Computed values

With DFT-PBEsol, we obtain for a neutral vacancy on the aluminum sublattice (8-fold site) in Rh2NiAl3 (P4/mmm) (24 atoms per supercell) a density of electronic states g(E) within roughly 0.4 eV on either side of the Fermi level of 0.343 states/eV per atom.

Calculations on the (110) surface of NbCoCuIn (F-43m) (8.7 Å film) with DFT-PBEsol yield a surface energy per unit area of 1.88 J m⁻².

Calculations on SrCa2P2 (P-3m1) with DFT-PBEsol (remark: doubtful: it relaxed to a cell whose proportions differ from the given one's by over 8%) yield a computed band gap E_g of 1.53 eV.

With DFT (r2SCAN), we obtain for the (100) surface of Y2HfGa2 (P4/mbm) (18.2 Å film) a work function Φ of 3.16 eV.

Calculations on a (100) slab of CoNiSi4 (Pmmn) (5.6-Å-thick slab) with DFT (r2SCAN) yield an average distance from each atom to its closest neighbor of 2.290 angstrom, a slab thickness between the outermost nuclei of 3.859 angstrom and a minimum distance between any two atoms of 2.277 angstrom.

Calculations on a neutral vacancy on the iron sublattice in FeCo3B4 (Pm) (32 atoms per supercell) with DFT (r2SCAN) yield a mean outward displacement of first-shell atoms from the defect site of -0.027 angstrom and a maximum host-atom displacement Δr_max of 0.089 angstrom.

With DFT (r2SCAN), we obtain for Ag3SiTe4 (Pmn21) an a-axis lattice constant of 8.597 angstrom, a b-axis lattice constant of 7.662 angstrom, a c-axis length of 7.377 angstrom, a ρ_calc of 5.892 g cm⁻³, an average distance from each atom to its closest neighbor of 2.617 angstrom and a mean nearest-neighbour (NN) distance of silicon for a coordination number of 4 of 2.536 angstrom.

With hybrid DFT (HSE06), we obtain for an antimony dopant on a lead site (site 2 of 3) in Pb6STe5 (P-3m1) (substituted fraction x = 1/24) (remark: doubtful: it includes the strain energy of another functional's geometry) a ΔE_sub of 1.64 eV.

With DFT-PBEsol, we obtain for Ru substituting for As in InAsS4 (I-4) (1 in 5) a ΔE_sub of 0.78 eV.

With mTASK, we obtain for a phosphorus dopant on a sulfur site (1-fold site) in BiSbOS2 (P4/nmm) (25% P doping) (remark: doubtful: the moment doesn't fit the electron count, so bands are partly filled on this k-mesh) a computed widest band gap in the vicinity of the Fermi level of 0.309 eV and a computed energy of the lowest unoccupied state relative to the highest occupied state of 0.000 eV.

Calculations on H2CuFe2As2O10 (P-1) with DFT (r2SCAN) (remark: not the ground state) yield a largest atomic spin magnetic moment of 4.034 Bohr magnetons.

Calculations on a (0001) slab of VPd3 (P63/mmc) (8.8-Å-thick slab) with HISS (remark: doubtful: the cells may be in different spin or electronic states, so their differences needn't come from the stated change) yield a magnetization M of 0.65 μB/atom.

With hybrid DFT (HSE06), we obtain for a neutral vacancy on the magnesium sublattice in MgCdO2 (I-42d) (32-site supercell, all Δμ = 0 relative to the elemental phases) a ΔE_f of 9.20 eV.

With hybrid DFT (HSE06), we obtain for an arsenic dopant on a tellurium site in Li8N2Te (I41md) (substituted fraction x = 1/4) (remark: doubtful) a cell spin magnetic moment of 0.250 Bohr magnetons and a largest atomic spin magnetic moment of 0.041 Bohr magnetons.

Calculations on a neutral vacancy on the chlorine sublattice (4-fold site) in KGeCl3 (P-1) (30-site supercell, all Δμ = 0 relative to the elemental phases) with DFT-PBEsol yield a ΔE_f of 2.67 eV.

With DFT (r2SCAN), we obtain for Hf2Nb3TiC6 (C2/m) a heat of formation of -0.91 eV atom⁻¹.

Calculations on a neutral vacancy on the sodium sublattice (10-fold site) in Na4CdAs2 (R-3m) (28 atoms per supercell) with r2SCAN+rVV10 yield a computed widest band gap in the vicinity of the Fermi level of 0.864 eV and a computed energy of the lowest unoccupied state relative to the highest occupied state of 0.000 eV.

Calculations on a neutral vacancy on the oxygen sublattice (site 1 of 4) in Ba2Ti5O9 (P4/mmm) (32 atoms per supercell) with r2SCAN+D3(BJ)-ATM yield a density of electronic states g(E) within roughly 0.4 eV on either side of the Fermi level of 0.431 states/eV per atom.

With DFT (r2SCAN), we obtain for Ti3IrCo2 (P4/mmm) a density of electronic states g(E) within roughly 0.4 eV on either side of the Fermi level of 0.719 states/eV per atom, a spin polarization near the Fermi level of 49.26 % and a largest atomic spin magnetic moment of 1.407 Bohr magnetons.

Calculations on W5Mo3 (R32) with DFT-PBEsol yield an elastic modulus C44 of 172.0 GPa, a Poisson's ratio (Voigt–Reuss–Hill average) of 0.312, a longitudinal wave velocity of the polycrystalline aggregate of 5.462 km/s, a polycrystalline transverse sound velocity of 2.853 km/s and a Debye temperature derived from elastic moduli of 378.7 K.

Calculations on a (100) slab of RbPO3 (P21/c) (11.9-Å-thick slab) with DFT (r2SCAN) yield an ionization energy of 6.48 eV.

Calculations on Zr2Ta2Se7S (P-3m1) (pair arrangement: intermediate) with r2SCAN+D3(BJ) yield a density of electronic states g(E) within roughly 0.4 eV on either side of the Fermi level of 0.355 states/eV per atom.

Calculations on a (100) slab of SrAc2S2H4 (I4/mmm) (4.2-Å-thick slab) with DFT-PBEsol yield a surface energy per unit area of 0.77 J m⁻².

With hybrid DFT (HSE06), we obtain for a tin dopant on a silicon site in B2 FeSi (substituted fraction x = 1/16) a ΔE_sub of 3.48 eV.

Calculations on a (100) slab of Zr3GeO (Cmcm) (3.5-Å-thick slab) with DFT (r2SCAN) yield a work function Φ of 3.37 eV.

Calculations on a neutral vacancy on the strontium sublattice (site 3 of 3) in Sr3CaFe4O12 (Amm2) (40 atoms per supercell) with HISS yield a largest atomic spin magnetic moment of 3.636 Bohr magnetons.

Calculations on a carbon dopant on a phosphorus site in YCo2SiP (I4mm) (substituted fraction x = 1/5) with hybrid DFT (HSE06) (remark: doubtful: the cells may be in different spin or electronic states, so their differences needn't come from the stated change) yield a density of electronic states g(E) within roughly 0.4 eV on either side of the Fermi level of 0.227 states/eV per atom, a spin polarization near the Fermi level of 7.03 %, a cell spin magnetic moment of 12.73 Bohr magnetons and a largest atomic spin magnetic moment of 1.468 Bohr magnetons.

Calculations on a (110) slab of SnPtO4 (I41md) (6.9-Å-thick slab) with DFT-PBEsol yield an EA of 6.41 eV.

With TASK, we obtain for the (11-20) surface of MgPbSnSe3 (P3m1) (8.3 Å film) an ionization energy of 4.91 eV.

With DFT-PBEsol, we obtain for Li6Nb2PO6 (P1) (middle pair) (remark: doubtful: the moment doesn't fit the electron count, so bands are partly filled on this k-mesh) a cell spin magnetic moment of 0.667 Bohr magnetons and a largest atomic spin magnetic moment of 0.148 Bohr magnetons.

Calculations on Pt4S4Se3Te (Pm) with rVV10 yield a density of electronic states g(E) within roughly 0.4 eV on either side of the Fermi level of 0.248 states/eV per atom.

Calculations on a (001) slab of Ti5WRu6 (Immm) (6.5-Å-thick slab) with DFT-PBEsol yield a work function Φ of 4.59 eV.